First-principles data

We ran DFT (PBEsol) on Zn-doped tetragonal (P42/nmc) Hf0.5Zr0.5O2 with Zn on 3.12% of cation sites and compensating vacancies on 1.56% of O sites (0 GPa, Zr16Hf15ZnO63 quasirandom supercell, single configuration) (remark: the same calculation in r2SCAN+rVV10 missed its lab check) and found that its energy relative to the polar Pca21 phase is 31.6 meV per formula unit.

We ran r2SCAN meta-GGA on an In atom (bonded to 5 O; 3.58 Å from the defect) at interstitial H (charge -1; as a hydroxyl; nearest metals Ga at 2.4 Å, In at 2.6 Å, In at 2.7 Å, Ga at 2.8 Å and Ga at 2.9 Å) in amorphous In-Ga oxide (In:Ga = 1:1) (remark: not checked against measurements; a learned potential made the glass; the structure isn't a minimum in HSE06; metals trap two of the electrons, and in HSE06 such forms are almost never as stable as charge +1; includes a lasting rearrangement of the glass; without the cell's charged background, about 0.2 eV higher per unit of positive charge; with the core hole its sign may differ) and found that its initial-state In 1s binding-energy shift (relative to its element's mean in the defect-free film) is -0.37 eV and its initial-state In 1s binding-energy shift (relative to the same atom without the defect) is -0.16 eV.

When the point defect Cr_i in polar orthorhombic ZrO2 is calculated with r2SCAN meta-GGA (remark: this charge state isn't settled), the distance from the Cr atom to its nearest neighbour, O (charge 0) is 1.95 Å.

When an isolated pair of neutral B and C atoms (lowest electronic state found, the interaction energy over the bare nuclei's repulsion) is calculated with scalar-relativistic r2SCAN (remark: not checked against measurements), the screening function (1.2 Å apart) is -0.00866.

When B-doped Mo(111) (one substitutional dopant, site 2.5 Å below the surface) is calculated with rev-vdW-DF2, the height of B above the clean surface's top atoms is -3.15 Å, the displacement of B from the lattice site is 0.70 Å, the distance from B to the nearest Mo is 2.09 Å, the Bader charge of B is -0.68 e and the largest displacement of a host atom is 1.06 Å.

We ran HSE06-D3(BJ)//r2SCAN+rVV10 on the reaction O-H* + Hf(OtBu)4 → O-Hf(OtBu)3* + tBuOH (Hf(OtBu)4 = tetrakis(tert-butoxo)hafnium) at a full inhibitor layer of ethanol (bound by EtOH + OH* → C2H5O* + H2O; 5.9 per nm²) on non-crystalline HfO2 with 6.7 surface OH groups per square nanometer (1.19 nm² of surface per supercell) (remark: not checked against measurements; a lower path may exist; from a constrained structure, not a true saddle; one patch of a glass that a learned potential made) and found that its transition-state energy (relative to the separated reactants) is 4.72 eV and its shift of the transition-state energy by the inhibitor (inhibited less uninhibited surface, each at its best site) is 6.85 eV.

We ran r2SCAN + transition-state theory with a kT/h prefactor on a Ge dangling bond (backed by two Si and one Ge) near the interface of SiO2 on relaxed Si0.25Ge0.75(001) (0.9 Å into the Si0.25Ge0.75 from interface 1, total charge 0, reaction: Ge• + H2 → Ge-H + H) (remark: one path at one site in one model; the released atom ends up bonded, not free; the same calculation in HSE06 missed its lab check) and found that its log10 of the zero-point-corrected forward rate per second (at 125 °C) is 5.8 and its log10 of the zero-point-corrected forward rate per second (at 400 °C) is 9.0.

When a single Mo adatom on Ru(0001), with a full layer of H in fcc hollows is calculated with r2SCAN+rVV10 (remark: this method missed its lab check on metal adatoms; the adatom is metastable, as it's lower once it enters or rearranges the surface), the adsorption energy from the free atom (negative if bound) is -2.726 eV.

We ran transition-state theory on optB88-vdW//r2SCAN+rVV10 (no better than guessing on published processes) on the initial uptake of HfCl4 after the inhibitor acetic acid (100 Pa; a full layer wherever it stays) on TiN(111) with a full O layer on the sites of the next N layer and one third of the O terminated by H, versus amorphous SiO2 (4.1 OH/nm²) (gas-phase precursor at a pressure of 10 Pa) (remark: r2SCAN+rVV10 missed its lab check on sticking probabilities; first steps on ideal surfaces, not a film's selectivity; one patch of a glass that a learned potential made; the limits are for a further step that takes 1 s or no time; the slab has a lower form; this approach missed its lab check on selectivity; uptake on SiO2 may be too low; uptake on oxidised TiN is rough) and found that its lower limit of log10 of the uptake rate on oxidised TiN over that on SiO2 (150 °C) is 0.0 and its upper limit of log10 of the uptake rate on oxidised TiN over that on SiO2 (150 °C) is 2.3.

We ran LAK on r2SCAN geometries on an O atom (bonded to 1 Ga and 3 Zn; 2.96 Å from the defect) at interstitial H (charge -1; as a hydroxyl; nearest metals Ga at 2.2 Å, Ga at 2.4 Å, Zn at 2.4 Å, Zn at 2.6 Å and Zn at 2.7 Å) in amorphous Ga-Zn mixed oxide with a molar Ga-to-Zn ratio of 1:1 (remark: such values missed their lab check; a learned potential made the glass; metals trap two of the electrons, and in HSE06 such forms are almost never as stable as charge +1; includes a lasting rearrangement of the glass) and found that its quadrupole coupling C_Q of ¹⁷O is 3.29 MHz.

When B on Si's site next to P on Si's site in alpha-quartz SiO2 (space group P3221) (charge -1, spin 1/2, about C1 symmetry, nucleus: P with 4 O at 1.60 to 1.75 Å, part of the defect and with the most spin) is calculated with DD-PBE0 on HSE06 geometries (remark: this charge is never the stable one), the net spin on the atom (in its Voronoi cell) is 0.524 electrons.

When dissociation of adsorbed CH3C(CH3)NH into CH3C(CH3)N* and H* on Si-terminated TaSi2(10-12) is calculated with harmonic transition-state theory on rev-vdW-DF2 (remark: this method missed its lab check on barriers; the surface itself rearranges), the log10 of the forward rate constant in s⁻¹ (200 °C) is 5.1, the log10 of the forward rate constant in s⁻¹ (300 °C) is 6.6, the log10 of the forward rate constant in s⁻¹ (400 °C) is 7.6, the log10 of the backward rate constant in s⁻¹ (300 °C, per site at unit coverages) is 1.4 and the log10 of the reaction probability per collision from the gas (300 °C) is 0.0.

When a single F-for-O substitution in an amorphous InGaZnO4 model obtained by cooling at 3 K ps⁻¹ is calculated with HSE06 hybrid DFT (remark: a learned potential made the glass; not checked against measurements; some sites trap no further electrons; some of its traps are shallow in r2SCAN, and may ionise in a larger cell), the standard deviation over sites of the transition level (+1/-1) is 0.24 eV.

We ran PBEsol on rescaled r2SCAN geometries on P_i migration in cubic NiAl (space group #221) (remark: not checked against measurements) and found that its migration barrier for diffusion in three dimensions (without zero-point energy) is 0.21 eV and its migration barrier for diffusion in three dimensions (with zero-point energy from r2SCAN) is 0.19 eV.

We ran scalar-relativistic CCSD(T) on the boron–arsenic neutral-atom pair in isolation (lowest electronic state found, relative to the separated-atom limit) (remark: not checked against measurements) and found that its interaction energy (0.1 Å apart) is 11470.3 eV, its interaction energy (0.125 Å apart) is 7942.2 eV, its interaction energy (0.15 Å apart) is 5734.2 eV, its interaction energy (0.2 Å apart) is 3257.2 eV, its interaction energy (0.25 Å apart) is 2032.4 eV and its interaction energy (0.3 Å apart) is 1369.6 eV.

We ran DD-r2SCAN on the point defect V_Sc in cubic Sc2O3 (energetically preferred configuration in each charge state) (remark: not checked against measurements) and found that its relaxation volume (charge -3, Fermi level at the valence band top) is 10.0 Å³, its relaxation volume (charge -3, Fermi level at the conduction band bottom) is 6.1 Å³, its slope of the formation energy with tensile biaxial strain in the (001) plane (charge -3, Fermi level at the valence band top) is -133 meV/%, its slope of the formation energy with tensile strain under uniaxial stress along [110] (charge -3, Fermi level at the valence band top, minimum over orientations) is -88 meV/% and its slope of the formation energy with tensile strain under uniaxial stress along [110] (charge -3, Fermi level at the valence band top, maximum over orientations) is -15 meV/%.

We ran transition-state theory on CCSD(T)//ωB97M-V on the gas-phase reaction NbI5 + NH3 → NbI4(NH2) + HI (remark: not checked against measurements; the barrier from the reactants' complex may be much higher) and found that its log10 of the rate per molecule in s⁻¹ under 100 Pa of the co-reactant (200 °C) is -2.2, its log10 of the rate per molecule in s⁻¹ under 100 Pa of the co-reactant (300 °C) is -1.4 and its log10 of the rate per molecule in s⁻¹ under 100 Pa of the co-reactant (400 °C) is -0.8.

When the aqueous cleavage of the Ge-O bond of Ge(OH)3-OGe(OH)3 (a cluster model of GeO2) by F⁻ (3 further explicit waters, etchant at 1 mol/L, associative path) is calculated with LC-ωPBE-D3(BJ)/SMD//B3LYP-D4 (remark: this method missed its lab check), the Gibbs energy of the reactant complex relative to the separated reactants (25 °C) is 5.8 kJ/mol, the Gibbs energy of the first transition state relative to the separated reactants (Ge-F forms, 25 °C) is 24.4 kJ/mol, the Gibbs energy of the intermediate relative to the separated reactants (adduct, 25 °C) is 0.1 kJ/mol, the Gibbs energy of the second transition state relative to the separated reactants (Ge-O breaks, 25 °C) is 62.1 kJ/mol and the Gibbs energy of the product complex relative to the separated reactants (25 °C) is 8.9 kJ/mol.

When regular Si-Si bond near the Si4O5N2/Si(001) interface (site in the amorphous Si4O5N2 film, 0.1 Å off interface 2, bonds to 1 nitrogen and 3 silicon) is calculated with TASK (remark: one site in one model; shallow levels aren't counted; a lower state of another sort isn't counted), the stable charge across the gap of Si is 0.00 e.

We ran CCSD(T)//PBE0-D3(BJ) on the gas-phase reaction AsBr2 → AsBr + Br and found that its bond dissociation enthalpy at 298 K is 242.4 kJ/mol.

We ran CCSD(T)//PBE0-D3(BJ) on the gas-phase reaction ReCp(C2Me2)(CO)2 → ReCp(C2Me2)(CO) + CO (C2Me2: 2-butyne) (remark: not checked against measurements) and found that its bond dissociation enthalpy at 298 K is 136.7 kJ/mol.

We ran r2SCAN meta-GGA on the point defect O_i in monoclinic Al8Mo3 (space group #12) (beta = 101°) (remark: not checked against measurements; may not be converged with the cell's size) and found that its formation energy relative to that of O's most stable site (extreme Al-rich limit, where a native defect costs no energy) is 1.51 eV, its formation energy relative to that of O's most stable site (extreme Mo-rich limit, where a native defect costs no energy) is 0.00 eV and its formation energy relative to that of O's most stable site (chemical potentials midway between their two extremes) is 0.12 eV.

We ran HISS on interstitial Ga in beta-Ga2O3 (space group C2/m) (net spin 1 μB at charge +2 and 0 μB at charge +1) (remark: one charge is never the lowest (negative U); the host also self-traps holes; such values missed their lab check) and found that its vertical emission energy if radiative (hole capture at charge +1) is 2.74 eV.

When the reactant complex of the gas-phase reaction Hf(N(CH3)2)4 + SiH3NHSiH3 → Hf(N(SiH3)2)(N(CH3)2)3 + HN(CH3)2 (singlet; second reactant: a molecular model of an imide bridge; surface modeled: silicon nitride) is calculated with ωB97X-D3(BJ), the Hf-N distance (bond that the reaction breaks) is 2.22 Å, the Hf-N Mayer bond order (bond that the reaction breaks) is 0.56, the H-N distance (bond that the reaction breaks) is 1.02 Å, the H-N Mayer bond order (bond that the reaction breaks) is 0.88, the Hf-N distance (bond that the reaction forms) is 2.37 Å and the Hf-N Mayer bond order (bond that the reaction forms) is 0.41.

We ran rev-vdW-DF2 on the elementary step CH3NCH* → CH3NC* + H* on β-Mo2N(001) (Mo/N termination) (remark: this method missed its lab check) and found that its activation barrier from the adsorbed reactant is 0.50 eV.

We ran r2SCAN+rVV10 on lone chromium adatom on suspended monolayer 1H-MoSe2 with one Mo vacancy and its entire first Se coordination shell of six atoms also vacant (remark: this method missed its lab check; the empty opening is metastable) and found that its energy relative to the free atom (at the transition state for passing through) is -4.27 eV, its energy relative to bulk Cr (at the transition state for passing through) is -0.53 eV and its energy relative to an adatom on the pristine sheet (at the transition state for passing through) is -3.12 eV.

When a single antimony adatom on a bare TiN(100) surface is calculated with transition-state theory on RPBE with r2SCAN+rVV10's prefactor (remark: the same calculation in r2SCAN+rVV10 missed its lab check on barriers; the program warned about an electronic state), the rate per path of hopping in the easiest direction (25 °C) is 5.3 s⁻¹, the rate per path of hopping in the easiest direction (100 °C) is 1200 s⁻¹, the rate per path of hopping in the easiest direction (250 °C) is 560000 s⁻¹ and the rate per path of hopping in the easiest direction (400 °C) is 1.7e+07 s⁻¹.

When gaseous SnMe4 is calculated with PBE0-D3(BJ), the dipole moment is 0.00 D, the HOMO energy is -7.66 eV, the computed HOMO-LUMO gap is 7.29 eV, the zero-point energy is 376.8 kJ/mol, the standard entropy at 298 K is 402 J/(mol K) and the harmonic wavenumber of the strongest infrared band is 778 cm-1.

When Cu_6/H:Si(100)-(2×1), each dimer atom singly H-capped (not reacted with the substrate) is calculated with HSE06+D3(BJ)//r2SCAN+rVV10 (remark: the same calculation in r2SCAN+rVV10 missed its lab check; rests on an intact structure that is metastable against reacting with the surface; the flat form isn't level), the energy of the heaped or upright form less the flat-lying form is -0.04 eV.

When one Pd adatom on free-standing monolayer 1T-PtSe2 with one Pt vacancy is calculated with RPBE on r2SCAN+rVV10 geometries (remark: the same calculation in r2SCAN+rVV10 missed its lab check; may not be converged; the highest hop lies on one face, not in the crossing), the energy relative to the free atom (at the transition state for passing through) is -1.61 eV and the energy relative to an adatom on the pristine sheet (at the transition state for passing through) is 0.11 eV.

We ran r2SCAN+rVV10//rev-vdW-DF2 on Al(CH3CH(CH2)CH3)2Br* → Al(CH3CH(CH2)CH3)Br* + CH3CH(CH2)CH3* on the Al/Sc-terminated Al3Sc(111) surface (remark: the same calculation in rev-vdW-DF2 missed its lab check) and found that its activation barrier from the adsorbed reactant is 0.63 eV and its energy of the transition state relative to the gas-phase reactant is -1.36 eV.

When an antiparallel bilayer of PtSe2 on HfS2 in AbC CbA stacking (registry given bottom first, anions in caps, strained to a shared lattice constant a) is calculated with HSE06-D3(BJ) on r2SCAN+rVV10 geometries (remark: not checked against measurements), the electrostatic potential step (vacuum above minus below) is 71.8 mV.